Calculated properties

Pd in place of one Al atom 2.4 Å below the Al(111) surface | r2SCAN+rVV10 on rescaled rev-vdW-DF2 geometries (remark: the same calculation in rev-vdW-DF2 missed its lab check on pure metals) | Pd_Al defect formation energy with chemical potentials from solid Pd and solid Al -1.41 eV | energy of the impurity at this site relative to the same kind of site 4.7 Å deep (negative means more stable here) 0.02 eV
exit-channel complex of the gas-phase InF₃ + SiH₂I₂ → InF₂I + SiH₂FI ligand exchange, singlet | ωB97M-V//ωB97X-D3(BJ) (remark: not checked against measurements) | 298 K enthalpy referenced to the isolated reactants -200.0 kJ mol⁻¹
wurtzite GaN (P63mc), interstitial W, charge +1, spin 1/2, about Cs symmetry, nucleus: Ga with 4 N at 1.93 to 1.95 Å, 4.96 Å from the atom with the most spin, mean of 2 alike | PBEsol on HSE06 geometries (remark: the isotropic part lacks core polarization) | gallium-69 contact hyperfine constant 13.1 MHz | ⁶⁹Ga anisotropic hyperfine parameter b (A∥ = a + 2b) 0.98 MHz
gas-phase reaction Mo((CH3)3CN)2(N(CH3)2)2 + SiH3OH → Mo((CH3)3CN)2(N(CH3)2)(OSiH3) + HN(CH3)2, second reactant: a molecular model of a lone silanol, in its smallest model; surface modeled: silica | transition-state theory with Eckart tunneling on ωB97M-V//ωB97X-D3(BJ) (remark: not checked against measurements; overstated, as the saddle lies below the reactants) | log10 of the per-collision reaction probability at 100 °C in the high-pressure limit -5.7 | log10 of the per-collision reaction probability at 200 °C in the high-pressure limit -5.9 | log10 of the per-collision reaction probability at 300 °C in the high-pressure limit -6.1 | log10 of the per-collision reaction probability at 400 °C in the high-pressure limit -6.2
Ag at the coincidence interface of Cu(111) with O-terminated α-Al2O3(0001), substituting on the most compressed Cu site, one solute atom per 0.72 nm², matched at 13:4 surface cells, rotated by 13.9°, Al2O3 strained by -4.2% and -4.2% | r2SCAN (remark: not checked against measurements; an idealized interface, with no sites tried inside the Al2O3; the host has moments that may be an artifact) | segregation energy relative to a substitutional site in bulk Cu (negative = favorable segregation) 0.48 eV
free-standing single-layer graphene, one impact of a neutral 25 eV Ar atom, incident along the normal, on a line that passes 0.76 Å from C at the top and 0.86 Å from C at the top, slab at 0 K, depths below the host's highest atom, negative above it | r2SCAN molecular dynamics (remark: one trajectory, not a mean) | ΔE_pot(t = 74.2 fs) 11.05 eV | ΔE_pot(t = 99.3 fs) 11.62 eV | ΔE_pot(t = 140.9 fs) 9.07 eV
first transition state in the aqueous cleavage of the Si-N bond of Si(NH2)2-NH in the ring Si(NH2)2NH(SiH2NH)3 (a cluster model of silicon nitride) by HF2⁻, 3 further explicit waters, etchant at 1 mol/L, associative path; at this point: Si-F forms | ωB97M-V/SMD//B3LYP-D4 | Si-N WBO (bond to leaving group) 0.79 | IAO charge on the central Si atom 1.74 e | IAO atomic charge on the departing N atom -1.18 e | Wiberg bond order (WBO) of the forming silicon–fluorine bond 0.14
fluorinated hexagonal (wurtzite) ZnO(10-10) with a surface F density of 11.9 nm⁻², reacted AlCl3 (split into AlCl2 (on F and O) and Cl (on Zn)), coverage 0.75 per nm² | r2SCAN on r2SCAN+rVV10 geometries (remark: the surface is metastable, as it has a lower form; other products may be lower) | adsorption-induced vacuum level shift ΔE_vac (relative to the surface without adsorbate) 0.06 eV